Compound	Symmetry	Theory	Result
tetragonal CaHF	P42/mmc	HSE06 hybrid DFT	theoretical band gap 5.05 eV
hexagonal LaCu2	P6/mmm	GGA-PBE	magnetic moment 0.00 μ_B/atom
crystal of GaP with magnesium doping of 10^17 per cm³, thermally annealed at 550 °C following 720 °C growth at anion share 0.9 under hydrogen at 10^−1 bar	-	VASP (PBEsol with hybrid band edges)	log10 of the p-type carrier density in 1/cm³ 16.92; log10 of the number of compensating elementary charges per cm³ 16.11; supersaturation of the dopant 0.0690 eV
Pt3Sn/Re/Pt(111) under −2% strain at 150 °C	-	RPBE energies in a Boltzmann average over cells with 0 to 3 CO	θ_CO 0.00 ML